{"formula": "YSn3/Ge (110) Schottky contact", "xc": "r2SCAN with HSE06 band edges", "remark": "this method failed its lab check", "φBn [eV]": 0.39, "φBp [eV]": 0.26}